[PBEsol+DMFT] CoCuSn2 in P-6m2: largest local d moment surviving at long times in the paramagnet = 0.255 Bohr magnetons, largest instantaneous d-electron local moment = 1.388 Bohr magnetons, m*/m_band = 1.337
[DFT-PBEsol] CrRuIrGa, (110) film, about 10 Å thick (remark: not the ground state): E_vac − EF = 4.87 eV